Calculated properties

Ta3Mo4Cr (P4/mmm, no. 123) was studied in r2SCAN meta-GGA, where its color coordinate L* equals 82, its a* equals 0.00, its CIE 1976 b* coordinate equals 4 and its chroma (C*ab) equals 4.